Calculated properties

Compound, Symmetry, Case, Theory, Work function φ [eV]
ZrIr2Zn, Fm-3m, "(110) surface, 6.6 Å film", r2SCAN-L, 4.40
Pt6Ni5P (platinum nickel phosphide), Immm, "(001) surface plane, film 17.2 angstroms in thickness", GGA-PBEsol, 5.36
Y5S6 (yttrium sulfide), C2/m, "(010) surface plane, film 17.3 angstroms in thickness", r2SCAN+SOC, 2.76
intermetallic Sc4FeGa, C2/c, "(001) surface plane, film 10.6 angstroms in thickness", GGA-PBEsol, 3.29
BaPt4Si4 (barium platinum silicide), I4/m, "(001) surface plane, film 6.9 angstroms in thickness", optB88-vdW, 4.26
intermetallic PdGa3Sn, P2_1/m, "(010) surface plane, film 3.9 angstroms in thickness", GGA-PBEsol, 4.35
Zr3NbN3, Cmcm, "(010) surface, 9.0 Å film", WC, 2.72
intermetallic WNiAl, Cmmm, "(100) surface plane, film 8.1 angstroms in thickness", GGA-PBEsol, 4.58
ScCrAs2 (scandium chromium arsenide), R-3m, "(11-20) surface plane, film 3.8 angstroms in thickness", LDA, 4.31
Sc5Co, C2/m, "(100) surface, 15.2 Å film", GGA-PBEsol, 3.22
SrPdSb (strontium palladium antimonide), P-6m2, "(11-20) surface plane, film 4.5 angstroms in thickness", HSE, 4.30
La3RhAl3Ge2 (lanthanum rhodium aluminum germanide), P-62m, "(10-10) surface plane, film 18.7 angstroms in thickness", r2SCAN+D3(BJ)-ATM+SOC, 2.60